Calculated properties

MACE-MPA-0 (machine-learned potential) run on TaNb₃N₄ (space group P-6m2) finished: wavenumber of the lowest-lying optical phonon at the Brillouin zone centre (negative if imaginary) = 104.3 1/cm
DFT-PBE run on W₂Mo (space group P-3m1), +1.5% biaxial strain in the (0001) plane finished: wavenumber of the lowest-lying optical phonon at the Brillouin zone centre (negative if imaginary) = 149.6 1/cm
DFT-PBE run on MgAgP (space group Pnma), +3% biaxial strain in the (001) plane, other dimensions held finished: wavenumber of the lowest-lying optical phonon at the Brillouin zone centre (negative if imaginary) = -32.44 1/cm
DFT (r2SCAN) run on stibiocolumbite (SbNbO₄), +1% biaxial strain in the (001) plane finished: wavenumber of the lowest-lying optical phonon at the Brillouin zone centre (negative if imaginary) = 37.23 1/cm, mean electronic dielectric constant ε_∞ = 5.506, static refractive index n(0) averaged over directions = 2.346 [expt.: unstrained SbNbO4 (stibiocolumbite, Pna21): refractive index = 2.419 (at 589 nm, middle principal value, natural mineral, may contain Ta)]